## amorphous Al2O3 with 7.2 OH per nm², reaction O-H* + Mo(cht)(CO)3 → O-Mo(CO)3(cht·H)* (Mo(cht)(CO)3 = tricarbonyl(cycloheptatriene)molybdenum), 1.11 nm² cell, gas at 10 Pa
transition-state theory on r2SCAN+rVV10 results
remark: this method missed its lab check on sticking probabilities; a lower path may exist; includes a surface proton's move; one patch of a glass that a learned potential made; the product can fall back, so it assumes a further step that takes 1 s; the slab has a lower form; with estimated vibrations
log10 of the site-normalised net rate (s⁻¹) at 150 °C, parallel reactions not considered: -9.7
log10 of the site-normalised net rate (s⁻¹) at 250 °C, parallel reactions not considered: -10.8
log10 of the site-normalised net rate (s⁻¹) at 350 °C, parallel reactions not considered: -11.5
log10 of the site-normalised net rate (s⁻¹) at 450 °C, parallel reactions not considered: -12.0

## bare Cu(111) slab, reaction Ru(tmm)(CO)3 → Ru(tmm)(CO)2* + CO* (Ru(tmm)(CO)3 = tricarbonyl(trimethylenemethane)ruthenium) at a full inhibitor layer of methanesulfonic acid (bound by MeSO3H → CH3SO3* + ½ H2; 5.4 per nm²), less one molecule per cell,, 1.48 nm² supercell, gas pressure 10 Pa
transition-state theory on optB88-vdW//r2SCAN+rVV10 results
remark: not checked against measurements; from a constrained structure, not a true saddle; the inhibitors move aside, over an unknown barrier; the product can fall back, so it assumes a further step that takes 1 s; the reference layer relaxed to a lower form; with estimated vibrations
log10 of the site-normalised net rate (s⁻¹) at 150 °C, parallel reactions not considered: -18.6
log10 of the site-normalised net rate (s⁻¹) at 250 °C, parallel reactions not considered: -16.6
log10 of the site-normalised net rate (s⁻¹) at 350 °C, parallel reactions not considered: -16.0

## bare Ru(0001), reaction HfCl4 → HfCl3* + Cl* at a full inhibitor layer of acetic acid (bound by AcOH → C2H3O2* + ½ H2; 7.6 per nm²), less one molecule per cell,, 1.57 nm² cell, gas at 10 Pa
transition-state theory on r2SCAN+rVV10 results
remark: not checked against measurements; the inhibitors move aside, over an unknown barrier; the product can fall back, so it assumes a further step that takes 1 s; with estimated vibrations
log10 of the site-normalised net rate (s⁻¹) at 150 °C, parallel reactions not considered: 3.3
log10 of the site-normalised net rate (s⁻¹) at 250 °C, parallel reactions not considered: 2.4
log10 of the site-normalised net rate (s⁻¹) at 350 °C, parallel reactions not considered: 0.0

## β-Si3N4(0001) with 6.0 OH and 6.0 NH per nm², carrying the product of O-H* + Ru(EtCp)2 → O-Ru(EtCp)* + EtCpH, reaction Ru(EtCp)* + H2 → RuH(EtCp)* + H* (with that H on an atom that held the fragment), 1.50 nm² supercell, gas pressure 10 Pa
transition-state theory on ωB97M-V//r2SCAN+rVV10 results
remark: not checked against measurements; includes a rearrangement of the surface; the product can fall back, so it assumes a further step that takes 1 s; the slab has a lower form
log10 of the site-normalised net rate (s⁻¹) at 150 °C, parallel reactions not considered: -11.3
log10 of the site-normalised net rate (s⁻¹) at 250 °C, parallel reactions not considered: -11.3
log10 of the site-normalised net rate (s⁻¹) at 350 °C, parallel reactions not considered: -11.3
log10 of the site-normalised net rate (s⁻¹) at 450 °C, parallel reactions not considered: -11.2

## bare Mo(110), reaction [C5H7O2]* + Ru(EtCp)2 → EtCp* + [C5H7O2]Ru(EtCp)* (Ru(EtCp)2 = bis(ethylcyclopentadienyl)ruthenium) at a full inhibitor layer of acetylacetone (enol) (bound by Hacac → C5H7O2* + ½ H2; 3.3 per nm²), less one molecule per cell,, 1.54 nm² cell, gas at 10 Pa
transition-state theory on r2SCAN+rVV10 results
remark: not checked against measurements; from a constrained structure, not a true saddle; the final products' energy is unknown; the reference layer relaxed to a lower form; with estimated vibrations
log10 of the site-normalised net rate (s⁻¹) at 150 °C, parallel reactions not considered: -49.5
log10 of the site-normalised net rate (s⁻¹) at 250 °C, parallel reactions not considered: -40.3
log10 of the site-normalised net rate (s⁻¹) at 350 °C, parallel reactions not considered: -34.1

## amorphous SiO2 film surface with an areal OH density of 4.1/nm², reaction [C7H17NO2Si]H* + Hf(NMe2)4 → [C7H17NO2Si]Hf(NMe2)3* + HNMe2 (Hf(NMe2)4 = tetrakis(dimethylamido)hafnium) at a full inhibitor layer of (3-aminopropyl)triethoxysilane (bound by APTES + H* → SiC7H18NO2* + C2H6O; 1.4 per nm²), less one molecule per cell,, 1.45 nm² supercell, gas pressure 10 Pa
transition-state theory on rev-vdW-DF2//r2SCAN+rVV10 results
remark: not checked against measurements; one patch of a glass that a learned potential made; other bonds change too; the slab has a lower form; with estimated vibrations
log10 of the site-normalised net rate (s⁻¹) at 150 °C, parallel reactions not considered: -5.0
log10 of the site-normalised net rate (s⁻¹) at 250 °C, parallel reactions not considered: -5.1
log10 of the site-normalised net rate (s⁻¹) at 350 °C, parallel reactions not considered: -5.1

## clean TiN(100), reaction Ru(tmm)(CO)3 → Ru(tmm)(CO)2* + CO* (Ru(tmm)(CO)3 = tricarbonyl(trimethylenemethane)ruthenium) at a full inhibitor layer of 1,2,4-triazole (bound by triazole → C2H2N3* + ½ H2; 5.6 per nm²), 1.78 nm² supercell, gas pressure 10 Pa
transition-state theory on optB88-vdW//r2SCAN+rVV10 results
remark: not checked against measurements; from a constrained structure, not a true saddle; the final products' energy is unknown; with estimated vibrations
log10 of the site-normalised net rate (s⁻¹) at 150 °C, parallel reactions not considered: -43.7
log10 of the site-normalised net rate (s⁻¹) at 250 °C, parallel reactions not considered: -35.8
log10 of the site-normalised net rate (s⁻¹) at 350 °C, parallel reactions not considered: -30.4

## silicon (100) surface, 2×1 dimer reconstruction, with one hydrogen atom on each dimer atom, reaction [C4H9O3P]H* + HfCl4 → [C4H9O3P]HfCl3* + HCl at a full inhibitor layer of butylphosphonic acid (bound by BuPO3H2 + H* → PC4H10O3* + H2; 5.1 per nm²), 1.18 nm² supercell, gas pressure 10 Pa
transition-state theory on r2SCAN+rVV10 results
remark: not checked against measurements; a chelated product may be lower; from a constrained structure, not a true saddle; the products lie above the transition state; with estimated vibrations
log10 of the site-normalised net rate (s⁻¹) at 150 °C, parallel reactions not considered: -21.4
log10 of the site-normalised net rate (s⁻¹) at 250 °C, parallel reactions not considered: -16.9
log10 of the site-normalised net rate (s⁻¹) at 350 °C, parallel reactions not considered: -13.9

## model ruthenium native oxide, disordered RuO2 on Ru(0001), OH density 3.8 per nm², reaction Hacac → C5H7O2* + H* (by C-H scission; Hacac = acetylacetone (enol)), 1.57 nm² supercell, gas pressure 10 Pa
transition-state theory on r2SCAN+rVV10 results
remark: this method missed its lab check on sticking probabilities; a structure isn't fully relaxed; its electronic state is in doubt; one patch of a glass that a learned potential made; the path was followed in a higher electronic state; the product can fall back, so it assumes a further step that takes 1 s; with estimated vibrations
log10 of the site-normalised net rate (s⁻¹) at 150 °C, parallel reactions not considered: -1.3
log10 of the site-normalised net rate (s⁻¹) at 250 °C, parallel reactions not considered: -3.0
log10 of the site-normalised net rate (s⁻¹) at 350 °C, parallel reactions not considered: -4.9
log10 of the site-normalised net rate (s⁻¹) at 450 °C, parallel reactions not considered: -6.3

## bare W(110) slab, reaction C5H13O2Si* + H2O → C5H14O2Si + OH* at a full inhibitor layer of trimethoxy(propyl)silane (bound by Si(nPr)(OMe)3 → SiC5H13O2* + CH2O* + ½ H2; 2.0 per nm²), 1.48 nm² supercell, gas pressure 10 Pa
transition-state theory on optB88-vdW//r2SCAN+rVV10 results
remark: r2SCAN+rVV10 missed its lab check on layers' densities and losses; a higher saddle may lie on the way; the loss may only thin the layer; the reference surface relaxed to a lower form
log10 of the site-normalised net rate (s⁻¹) at 150 °C, parallel reactions not considered: 1.0
log10 of the site-normalised net rate (s⁻¹) at 250 °C, parallel reactions not considered: 1.2
log10 of the site-normalised net rate (s⁻¹) at 350 °C, parallel reactions not considered: 1.2
log10 of the site-normalised net rate (s⁻¹) at 450 °C, parallel reactions not considered: 1.2

## germanium (100) surface, 2×1 dimer reconstruction, with one hydrogen atom on each dimer atom, reaction Ge2H6 → GeH2(GeH3)* + H*, 1.28 nm² supercell, gas pressure 10 Pa
transition-state theory on r2SCAN+rVV10 results
remark: this method missed its lab check on sticking probabilities; with estimated vibrations
log10 of the site-normalised net rate (s⁻¹) at 150 °C, parallel reactions not considered: -17.8
log10 of the site-normalised net rate (s⁻¹) at 250 °C, parallel reactions not considered: -14.1
log10 of the site-normalised net rate (s⁻¹) at 350 °C, parallel reactions not considered: -11.6
log10 of the site-normalised net rate (s⁻¹) at 450 °C, parallel reactions not considered: -9.8

## amorphous HfO2 with 6.7 OH per nm², reaction O-H* + Hf(NEtMe)4 → O-Hf(NEtMe)3* + HNEtMe (Hf(NEtMe)4 = tetrakis(ethylmethylamido)hafnium) at a full inhibitor layer of aniline (bound by aniline + OH* → C6H6N* + H2O; 4.2 per nm²), 1.19 nm² cell, gas at 10 Pa
transition-state theory on r2SCAN+rVV10 results
remark: not checked against measurements; a surface atom is drawn up, over an unknown barrier; an unconfirmed saddle; crowded by its periodic images; one patch of a glass that a learned potential made; with estimated vibrations
log10 of the site-normalised net rate (s⁻¹) at 150 °C, parallel reactions not considered: -24.0
log10 of the site-normalised net rate (s⁻¹) at 250 °C, parallel reactions not considered: -20.8
log10 of the site-normalised net rate (s⁻¹) at 350 °C, parallel reactions not considered: -18.6

## Cu2O(100) with 5.6 bridging OH per nm² (a model of copper's native oxide), reaction Mo(cht)(CO)3 → Mo(cht)(CO)2* + CO (Mo(cht)(CO)3 = tricarbonyl(cycloheptatriene)molybdenum), 1.43 nm² cell, gas at 10 Pa
transition-state theory on rev-vdW-DF2//r2SCAN+rVV10 results
remark: this method missed its lab check on sticking probabilities
log10 of the site-normalised net rate (s⁻¹) at 150 °C, parallel reactions not considered: -11.3
log10 of the site-normalised net rate (s⁻¹) at 250 °C, parallel reactions not considered: -9.5
log10 of the site-normalised net rate (s⁻¹) at 350 °C, parallel reactions not considered: -8.2
log10 of the site-normalised net rate (s⁻¹) at 450 °C, parallel reactions not considered: -7.3

## clean C54-TiSi2(001) surface, reaction Hf(NMe2)4 → C8H23HfN4* + H* (by C-H scission; Hf(NMe2)4 = tetrakis(dimethylamido)hafnium) at a full inhibitor layer of aniline (bound by aniline → C6H6N* + H*; 4.5 per nm²), 1.57 nm² supercell, gas pressure 10 Pa
transition-state theory on rev-vdW-DF2//r2SCAN+rVV10 results
remark: not checked against measurements; a higher saddle may lie on the way; assumes that the H is carried off; the inhibitors move aside, over an unknown barrier; the slab has a lower form; with estimated vibrations
log10 of the site-normalised net rate (s⁻¹) at 150 °C, parallel reactions not considered: -35.5
log10 of the site-normalised net rate (s⁻¹) at 250 °C, parallel reactions not considered: -30.1
log10 of the site-normalised net rate (s⁻¹) at 350 °C, parallel reactions not considered: -26.4

## hydroxylated monoclinic ZrO2(-111), with 4.5 bridging OH per nm², reaction Zr(NMe2)4 → Zr(NMe2)3* + NMe2* (Zr(NMe2)4 = tetrakis(dimethylamido)zirconium) at a full inhibitor layer of acetic acid (bound by AcOH + OH* → C2H3O2* + H2O; 4.5 per nm²), less one molecule per cell,, 1.33 nm² cell, gas at 10 Pa
transition-state theory on optB88-vdW//r2SCAN+rVV10 results
remark: not checked against measurements; from a constrained structure, not a true saddle; in the adsorbed product the ligand only bridges to the surface; the product can fall back, so it assumes a further step that takes 1 s; with estimated vibrations
log10 of the site-normalised net rate (s⁻¹) at 150 °C, parallel reactions not considered: -19.1
log10 of the site-normalised net rate (s⁻¹) at 250 °C, parallel reactions not considered: -19.6
log10 of the site-normalised net rate (s⁻¹) at 350 °C, parallel reactions not considered: -19.8

## amorphous TiO2 film surface with an areal OH density of 4.1/nm², reaction O-H* + Ru(EtCp)2 → O-Ru(EtCp)* + EtCpH (Ru(EtCp)2 = bis(ethylcyclopentadienyl)ruthenium) at a full inhibitor layer of acetylacetone (enol) (bound by Hacac + OH* → C5H7O2* + H2O; 2.0 per nm²), less one molecule per cell,, 1.46 nm² supercell, gas pressure 10 Pa
transition-state theory on HSE06-D3(BJ)//r2SCAN+rVV10 results
remark: not checked against measurements; one patch of a glass that a learned potential made; with estimated vibrations
log10 of the site-normalised net rate (s⁻¹) at 150 °C, parallel reactions not considered: -19.1
log10 of the site-normalised net rate (s⁻¹) at 250 °C, parallel reactions not considered: -15.8
log10 of the site-normalised net rate (s⁻¹) at 350 °C, parallel reactions not considered: -13.5